{"formula": "Zn2Pt2La3Si4", "sg": "Immm", "xc": "r²SCAN", "mean Bader basin volume V_Bader of La [Å³]": 21.2, "mean Bader basin volume V_Bader of Pt [Å³]": 26.8, "mean Bader basin volume V_Bader of Zn [Å³]": 15.8, "mean Bader basin volume V_Bader of Si [Å³]": 19.4}
{"formula": "TlBr2", "sg": "I4_1/a", "xc": "r2SCAN+rVV10", "mean Bader basin volume V_Bader of Tl [Å³]": 26.6, "mean Bader basin volume V_Bader of Br [Å³]": 38.3}
{"formula": "Fe3V2", "sg": "I4/mmm", "xc": "r²SCAN", "mean Bader basin volume V_Bader of V [Å³]": 10.5, "mean Bader basin volume V_Bader of Fe [Å³]": 13.7}
{"formula": "Pd2NiAs4", "sg": "C2/m", "xc": "r²SCAN", "mean Bader basin volume V_Bader of Ni [Å³]": 11.1, "mean Bader basin volume V_Bader of Pd [Å³]": 16.7, "mean Bader basin volume V_Bader of As [Å³]": 18.2}
{"formula": "BaSr7MnFe7O24", "sg": "R3m", "xc": "r2SCAN+U", "mean Bader basin volume V_Bader of Ba [Å³]": 19.3, "mean Bader basin volume V_Bader of Sr [Å³]": 15.0, "mean Bader basin volume V_Bader of Mn [Å³]": 6.7, "mean Bader basin volume V_Bader of Fe [Å³]": 6.7, "mean Bader basin volume V_Bader of O [Å³]": 11.8}
{"formula": "In9Ag2Ca3", "sg": "Immm", "xc": "r²SCAN", "mean Bader basin volume V_Bader of Ca [Å³]": 15.7, "mean Bader basin volume V_Bader of Ag [Å³]": 23.6, "mean Bader basin volume V_Bader of In [Å³]": 28.3}
{"formula": "FeLa2", "sg": "Pnma", "xc": "r²SCAN", "mean Bader basin volume V_Bader of La [Å³]": 27.5, "mean Bader basin volume V_Bader of Fe [Å³]": 29.5}
{"formula": "AlCoSi", "sg": "P2_1/m", "xc": "r²SCAN", "mean Bader basin volume V_Bader of Co [Å³]": 17.3, "mean Bader basin volume V_Bader of Al [Å³]": 7.0, "mean Bader basin volume V_Bader of Si [Å³]": 15.9}
{"formula": "CuCo3Sc2", "sg": "R-3m", "xc": "r²SCAN", "mean Bader basin volume V_Bader of Sc [Å³]": 11.0, "mean Bader basin volume V_Bader of Co [Å³]": 15.6, "mean Bader basin volume V_Bader of Cu [Å³]": 15.6}
{"formula": "Rb2AuAsS4", "sg": "P21/m", "xc": "r2SCAN+rVV10", "mean Bader basin volume V_Bader of Rb [Å³]": 27.6, "mean Bader basin volume V_Bader of Au [Å³]": 29.8, "mean Bader basin volume V_Bader of As [Å³]": 14.2, "mean Bader basin volume V_Bader of S [Å³]": 31.3}
{"formula": "Cd2RbCl5", "sg": "Cmcm", "xc": "r2SCAN+rVV10", "mean Bader basin volume V_Bader of Rb [Å³]": 26.7, "mean Bader basin volume V_Bader of Cd [Å³]": 16.1, "mean Bader basin volume V_Bader of Cl [Å³]": 30.0}
{"formula": "RhCo2Hf3", "sg": "P4/mmm", "xc": "r²SCAN", "mean Bader basin volume V_Bader of Hf [Å³]": 13.9, "mean Bader basin volume V_Bader of Co [Å³]": 17.8, "mean Bader basin volume V_Bader of Rh [Å³]": 21.1}
{"formula": "Sn4Rh2Sr", "sg": "Pnma", "xc": "r²SCAN", "mean Bader basin volume V_Bader of Sr [Å³]": 17.7, "mean Bader basin volume V_Bader of Rh [Å³]": 22.0, "mean Bader basin volume V_Bader of Sn [Å³]": 22.8}
{"formula": "Ti4O7", "sg": "C2/m", "xc": "r2SCAN+U", "mean Bader basin volume V_Bader of Ti [Å³]": 8.2, "mean Bader basin volume V_Bader of O [Å³]": 15.2}
{"formula": "TmDy2Rb3O6", "sg": "C2/m", "xc": "r²SCAN", "mean Bader basin volume V_Bader of Rb [Å³]": 22.6, "mean Bader basin volume V_Bader of Dy [Å³]": 13.9, "mean Bader basin volume V_Bader of Tm [Å³]": 12.7, "mean Bader basin volume V_Bader of O [Å³]": 15.6}
{"formula": "V2FeCoIr2Al2", "sg": "P-4m2", "xc": "r²SCAN", "mean Bader basin volume V_Bader of V [Å³]": 9.2, "mean Bader basin volume V_Bader of Fe [Å³]": 13.0, "mean Bader basin volume V_Bader of Co [Å³]": 13.4, "mean Bader basin volume V_Bader of Ir [Å³]": 24.5, "mean Bader basin volume V_Bader of Al [Å³]": 5.1}